First-principles data

* dibarium titanate (Ba₂TiO₄) in P2₁/c, monoclinic, gap: own: r2SCAN, with independent particles largest principal static electronic refractive index n(0) 2.00, oscillator energy in the single-oscillator model of refractive index dispersion 8.4 eV
* Mg₂HfTiO₆ in R3, rhombohedral: r2SCAN with the gap of HSE06, with independent particles largest principal static electronic refractive index n(0) 2.01, oscillator energy in the single-oscillator model of refractive index dispersion 9.3 eV
* Li2CuBN2 in P42/mnm: r2SCAN+rVV10 with the gap of HSE06, with independent particles largest principal static electronic refractive index n(0) 2.29, oscillator energy in the single-oscillator model of refractive index dispersion 6.6 eV
* cadmoselite (cadmium(II) selenide): r2SCAN+rVV10 with the gap of HSE06, with independent particles largest principal static electronic refractive index n(0) 2.47, oscillator energy in the single-oscillator model of refractive index dispersion 4.6 eV
* CuSi₂N₃ in Cmc2₁, orthorhombic: r2SCAN+rVV10 with the gap of HSE06, with independent particles largest principal static electronic refractive index n(0) 2.17, oscillator energy in the single-oscillator model of refractive index dispersion 9.3 eV
* MgBe₇Te₈ in C2, monoclinic, gap: G0W0: r2SCAN+rVV10 with the gap of G0W0 from r2SCAN, with independent particles largest principal static electronic refractive index n(0) 2.49, oscillator energy in the single-oscillator model of refractive index dispersion 6.7 eV
* wolframite indium orthotantalate: r2SCAN with the gap of HSE06, with independent particles largest principal static electronic refractive index n(0) 2.09, oscillator energy in the single-oscillator model of refractive index dispersion 9.3 eV
* Lu₂Mg₂BeHfTi₂O₁₂ in I4₁/acd, tetragonal: r2SCAN with the gap of HSE06, with independent particles largest principal static electronic refractive index n(0) 2.01, oscillator energy in the single-oscillator model of refractive index dispersion 9.6 eV
* Ca₂Bi₂O₅ in P1̄, triclinic: r2SCAN with the gap of HSE06, with independent particles largest principal static electronic refractive index n(0) 2.15, oscillator energy in the single-oscillator model of refractive index dispersion 7.0 eV
* ZnBeIn4S8 in F-43m: r2SCAN with the gap of HSE06, with independent particles largest principal static electronic refractive index n(0) 2.50, oscillator energy in the single-oscillator model of refractive index dispersion 6.3 eV
* lutetium orthotantalate (LuTaO₄) in P2/c, monoclinic: r2SCAN with the gap of HSE06, with independent particles largest principal static electronic refractive index n(0) 2.08, oscillator energy in the single-oscillator model of refractive index dispersion 9.9 eV
* Bi₂SbAsO₈ in P2₁, monoclinic: r2SCAN+rVV10 with the gap of HSE06, with independent particles largest principal static electronic refractive index n(0) 2.22, oscillator energy in the single-oscillator model of refractive index dispersion 8.4 eV
* wurtzite beryllium telluride: r2SCAN+rVV10 with the gap of HSE06, with independent particles largest principal static electronic refractive index n(0) 2.63, oscillator energy in the single-oscillator model of refractive index dispersion 6.1 eV
* La₂MgZrS₆ in P2₁/c, monoclinic: r2SCAN+rVV10 with the gap of HSE06, with independent particles largest principal static electronic refractive index n(0) 2.65, oscillator energy in the single-oscillator model of refractive index dispersion 5.4 eV
* Be₅CN₂ in I4̄m2, tetragonal: r2SCAN with the gap of HSE06, with independent particles largest principal static electronic refractive index n(0) 2.20, oscillator energy in the single-oscillator model of refractive index dispersion 10.3 eV
* ordered Sr₀.₂₅Ca₀.₇₅Cl₂ in Pm3̄m, cubic: r2SCAN with the gap of HSE06, with independent particles largest principal static electronic refractive index n(0) 1.72, oscillator energy in the single-oscillator model of refractive index dispersion 10.8 eV
* wurtzite beryllium monosulfide, gap: G0W0: r2SCAN+rVV10 with the gap of G0W0 from r2SCAN, with independent particles largest principal static electronic refractive index n(0) 2.17, oscillator energy in the single-oscillator model of refractive index dispersion 9.5 eV
* lanthanum metaborate (LaB₃O₆) in R3, rhombohedral: r2SCAN with the gap of HSE06, with independent particles largest principal static electronic refractive index n(0) 1.81, oscillator energy in the single-oscillator model of refractive index dispersion 13.9 eV
* LiZnSi₃N₅ in P2₁, monoclinic: r2SCAN with the gap of HSE06, with independent particles largest principal static electronic refractive index n(0) 2.04, oscillator energy in the single-oscillator model of refractive index dispersion 10.4 eV
* La₂MoO₆ in I4₁/acd, tetragonal: r2SCAN with the gap of HSE06, with independent particles largest principal static electronic refractive index n(0) 2.11, oscillator energy in the single-oscillator model of refractive index dispersion 8.5 eV